Computed values

compound & space group & system & functional & result \\
\hline
Ni$_{3}$CoSi$_{8}$ & Cmmm, no. 65 & - & DFT (PBE) & electronic density of states near the Fermi level (within about 0.4 eV) 0.196 states/eV per atom \\
InCd$_{3}$ (0 1 0) & Immm, no. 71 & t$_{film}$ = 8.3 Å & PET-OMAD-S (machine-learned potential) & surface energy per unit area 0.36 J/m^2 \\
TiCoSi & Pnma & (001) surface, 10.2 Å film & DFT-LDA & surface energy per unit area 3.19 J/m^2 \\
K4TaBiSb2O12 & I4/mmm & - & DFT (PBE) & formation enthalpy -1.68 eV/atom \\